LC-ωPBE-D3(BJ)/SMD//B3LYP-D4 run on water attack that cleaves the Zr–N bond of the oxidized zirconium nitride surface model Zr(OH)₃-NHZr(OH)₃ in an aqueous medium, hydrolysis pathway, in pure water, 3 extra water molecules treated explicitly (remark: this method missed its lab check; the change with temperature is unreliable; rough, as its top isn't a saddle; the metal has fewer neighbors than in many solids, so may react far more easily than its film; the metal may hold too few waters; ωB97M-V's barriers on metals are below measured ones; forms with a further bridge, which can be much lower, were left out) finished: common logarithm of the transition-state theory (TST) rate per bond per second in pure water at 80 °C = 4.4, common logarithm of the transition-state theory (TST) rate per bond per second in pure water at 160 °C = 5.8
r²SCAN on HSE06 geometries run on cubic Y2O3 [Ia-3], Ge on Y's site next to N on O's site, charge -1, spin 1/2, on the Y site with 6 O at a mean 2.28 Å, about C1 symmetry, nucleus: O with 3 Y at 2.19 to 2.20 Å, 2.9 Å from the atom with the most spin (remark: this charge is never the stable one) finished: ¹⁷O CQ = -0.62 MHz, Voronoi spin population of the atom = 0.042 electrons
PBE0-D3(BJ) on r²SCAN+rVV10 geometries run on a-Ta₃N₅, reaction Ta-N + HBr → Ta-Br + H-N of one molecule with one Ta-N bond, one bond chosen for a low-lying TS, d(Ta–N) = 2.06 Å, ∠Ta–N–Ta = 103° and 119° from this bond, 6 N on the attacked Ta, 3 Ta on the leaving N (remark: the same calculation in r2SCAN+rVV10 missed its lab check on reaction energies; a learned potential made the glass; other bonds change too; the search is unsure in glasses with a metal; the molecule falls apart with no barrier; the attacked bond doesn't fully break) finished: ΔEr with respect to the isolated gas molecule and the empty glass host (exothermic if < 0) = -0.55 eV
DFT (r2SCAN) run on InGaZnO₄ quenched into the amorphous state at 270 K ps⁻¹, O atom (bonded to 1 In and 2 Ga; 3.33 Å from the defect) at an O vacancy with one H 4.6 Å away (charge +1; as H on metal; the missing O was bonded to 1 In and 3 Zn; the metals nearest to the vacant site are Zn at 1.9 Å, Zn at 2.3 Å, In at 2.6 Å, Zn at 2.9 Å and Ga at 3.2 Å) (remark: such values missed their lab check; a learned potential made the glass; includes a lasting rearrangement of the glass) finished: NQCC C_Q for ¹⁷O = 4.93 MHz, η (EFG) = 0.73